At the r2SCAN, for the best-conducting or the mean polarisation level, Ca3LaInO4 [I4mm] shows a photon energy at which the interband ε2 reaches 1 for the best-conducting or the mean polarization of 0.37 eV. According to r2SCAN, for the best-conducting or the mean polarisation, tetragonal Ba4 O4 Sr1 [#107] has a photon energy at which the interband ε2 reaches 1 for the best-conducting or the mean polarization of 0.71 eV. At the r2SCAN, for the best-conducting or the mean polarisation level, orthorhombic Cl1 N1 Nb1 [#59] shows a photon energy at which the interband ε2 reaches 1 for the best-conducting or the mean polarization of 0.68 eV and a first plasmon energy Ep (best-conducting or mean polarisation) of 2.58 eV. According to r2SCAN, for the best-conducting or the mean polarisation, orthorhombic C4 La1 Sr1 [#74] has a photon energy at which the interband ε2 reaches 1 for the best-conducting or the mean polarization of 2.50 eV and a first plasmon energy Ep (best-conducting or mean polarisation) of 2.17 eV. At the r2SCAN+rVV10, for the best-conducting or the mean polarisation level, RbAg2 [P6/mmm] shows a photon energy at which the interband ε2 reaches 1 for the best-conducting or the mean polarization of 1.20 eV and a first plasmon energy Ep (best-conducting or mean polarisation) of 1.22 eV. According to r2SCAN, for the best-conducting or the mean polarisation, trigonal Ca2 Lu1 S3 [#164] has a photon energy at which the interband ε2 reaches 1 for the best-conducting or the mean polarization of 0.82 eV and a first plasmon energy Ep (best-conducting or mean polarisation) of 1.94 eV. According to r2SCAN+D4, for the best-conducting or the mean polarisation, trigonal F24 Ge4 Hg9 Y2 [#147] has a photon energy at which the interband ε2 reaches 1 for the best-conducting or the mean polarization of 0.69 eV. According to r2SCAN+rVV10, for the best-conducting or the mean polarisation, orthorhombic S4 Tm3 [#65] has a photon energy at which the interband ε2 reaches 1 for the best-conducting or the mean polarization of 3.33 eV and a first plasmon energy Ep (best-conducting or mean polarisation) of 1.72 eV. At the r2SCAN+rVV10, for the best-conducting or the mean polarisation level, rhombohedral N2 Na1 O2 Sc2 Zr1 [#166] shows a photon energy at which the interband ε2 reaches 1 for the best-conducting or the mean polarization of 0.59 eV and a first plasmon energy Ep (best-conducting or mean polarisation) of 2.08 eV. According to r2SCAN, for the best-conducting or the mean polarisation, rhombohedral Ca3 O4 Y1 [#166] has a photon energy at which the interband ε2 reaches 1 for the best-conducting or the mean polarization of 1.18 eV and a first plasmon energy Ep (best-conducting or mean polarisation) of 2.21 eV. According to r2SCAN, for the best-conducting or the mean polarisation, rhombohedral Cl3 Na4 P2 Sn2 [#166] has a photon energy at which the interband ε2 reaches 1 for the best-conducting or the mean polarization of 0.98 eV and a first plasmon energy Ep (best-conducting or mean polarisation) of 0.58 eV. According to r2SCAN, for the best-conducting or the mean polarisation, trigonal Ca1 Ge1 Si4 [#164] has a photon energy at which the interband ε2 reaches 1 for the best-conducting or the mean polarization of 1.24 eV. At the r2SCAN, for the best-conducting or the mean polarisation level, Si15C16P [I-43m] shows a photon energy at which the interband ε2 reaches 1 for the best-conducting or the mean polarization of 3.02 eV and a first plasmon energy Ep (best-conducting or mean polarisation) of 1.22 eV. At the r2SCAN, for the best-conducting or the mean polarisation level, trigonal N3 Sc2 Zr1 [#164] shows a photon energy at which the interband ε2 reaches 1 for the best-conducting or the mean polarization of 0.49 eV and a first plasmon energy Ep (best-conducting or mean polarisation) of 2.01 eV. According to r2SCAN, for the best-conducting or the mean polarisation, orthorhombic Ag2 Br1 [#63] has a photon energy at which the interband ε2 reaches 1 for the best-conducting or the mean polarization of 2.35 eV and a first plasmon energy Ep (best-conducting or mean polarisation) of 1.50 eV. At the r2SCAN, for the best-conducting or the mean polarisation level, InGa2SnO6 [Pnnm] shows a photon energy at which the interband ε2 reaches 1 for the best-conducting or the mean polarization of 1.19 eV and a first plasmon energy Ep (best-conducting or mean polarisation) of 1.23 eV. At the r2SCAN+rVV10, for the best-conducting or the mean polarisation level, hexagonal Al3 C5 Zr3 [#194] shows a photon energy at which the interband ε2 reaches 1 for the best-conducting or the mean polarization of 1.21 eV and a first plasmon energy Ep (best-conducting or mean polarisation) of 1.08 eV. At the r2SCAN, for the best-conducting or the mean polarisation level, tetragonal Ag1 Ba1 O2 [#123] shows a photon energy at which the interband ε2 reaches 1 for the best-conducting or the mean polarization of 1.45 eV and a first plasmon energy Ep (best-conducting or mean polarisation) of 2.36 eV. According to r2SCAN, for the best-conducting or the mean polarisation, rhombohedral Hf1 La1 N2 [#166] has a photon energy at which the interband ε2 reaches 1 for the best-conducting or the mean polarization of 0.52 eV and a first plasmon energy Ep (best-conducting or mean polarisation) of 2.10 eV. At the r2SCAN+rVV10, for the best-conducting or the mean polarisation level, hexagonal B4 N4 Rb1 [#187] shows a photon energy at which the interband ε2 reaches 1 for the best-conducting or the mean polarization of 5.26 eV and a first plasmon energy Ep (best-conducting or mean polarisation) of 1.73 eV. According to r2SCAN+rVV10, for the best-conducting or the mean polarisation, tetragonal Bi1 In3 Rb3 Sb2 [#129] has a photon energy at which the interband ε2 reaches 1 for the best-conducting or the mean polarization of 0.40 eV. At the r2SCAN, for the best-conducting or the mean polarisation level, cubic Ge4 La1 O12 Sr3 [#229] shows a photon energy at which the interband ε2 reaches 1 for the best-conducting or the mean polarization of 5.18 eV and a first plasmon energy Ep (best-conducting or mean polarisation) of 1.67 eV. According to r2SCAN, for the best-conducting or the mean polarisation, orthorhombic Se3 Sn1 Y1 [#44] has a photon energy at which the interband ε2 reaches 1 for the best-conducting or the mean polarization of 0.89 eV and a first plasmon energy Ep (best-conducting or mean polarisation) of 0.86 eV. According to r2SCAN+rVV10, for the best-conducting or the mean polarisation, rhombohedral Al1 Be1 C4 Zr3 [#160] has a photon energy at which the interband ε2 reaches 1 for the best-conducting or the mean polarization of 1.06 eV and a first plasmon energy Ep (best-conducting or mean polarisation) of 1.08 eV. According to r2SCAN, for the best-conducting or the mean polarisation, trigonal C1 N2 Na1 Ta2 [#164] has a photon energy at which the interband ε2 reaches 1 for the best-conducting or the mean polarization of 0.75 eV. According to r2SCAN, for the best-conducting or the mean polarisation, monoclinic Ba1 F1 Se1 [#12] has a photon energy at which the interband ε2 reaches 1 for the best-conducting or the mean polarization of 0.46 eV and a first plasmon energy Ep (best-conducting or mean polarisation) of 2.20 eV. At the r2SCAN, for the best-conducting or the mean polarisation level, cubic Ba2 O6 Sb1 Sn1 [#225] shows a photon energy at which the interband ε2 reaches 1 for the best-conducting or the mean polarization of 0.63 eV and a first plasmon energy Ep (best-conducting or mean polarisation) of 1.88 eV. At the r2SCAN, for the best-conducting or the mean polarisation level, In2Ga3O7 [P63/mmc] shows a photon energy at which the interband ε2 reaches 1 for the best-conducting or the mean polarization of 5.26 eV and a first plasmon energy Ep (best-conducting or mean polarisation) of 1.89 eV. At the r2SCAN, for the best-conducting or the mean polarisation level, hexagonal Hf3 Mg1 N4 [#194] (wavelength: 633, thickness: 10) shows a photon energy at which the interband ε2 reaches 1 for the best-conducting or the mean polarization of 0.47 eV. According to r2SCAN, for the best-conducting or the mean polarisation, Cu2H [P-3m1] has a photon energy at which the interband ε2 reaches 1 for the best-conducting or the mean polarization of 1.02 eV and a first plasmon energy Ep (best-conducting or mean polarisation) of 2.59 eV. At the r2SCAN, for the best-conducting or the mean polarisation level, rhombohedral Na2 Nd3 Se3 Te2 [#160] (wavelength: 633, thickness: 10) shows a photon energy at which the interband ε2 reaches 1 for the best-conducting or the mean polarization of 0.75 eV. At the r2SCAN, for the best-conducting or the mean polarisation level, Ga6ON5 [P3m1] shows a photon energy at which the interband ε2 reaches 1 for the best-conducting or the mean polarization of 0.75 eV and a first plasmon energy Ep (best-conducting or mean polarisation) of 1.06 eV.